{"compound": "h-BN", "space_group": "P63/mmc", "system": "B on N's site next to interstitial H, at the measured lattice, charge 0, spin 1/2, about Cs symmetry, nucleus: B with 3 N at 1.44 to 1.45 Å, 3.96 Å from the atom with the most spin, mean of 2 alike", "method": "r2SCAN on HSE06 geometries", "remark": "in a test radical the isotropic part was over 25% off the all-electron value", "a_iso(¹¹B) [MHz]": 9.59, "axial part b of the boron-11 hyperfine tensor (where A∥ = a + 2b) [MHz]": 1.46}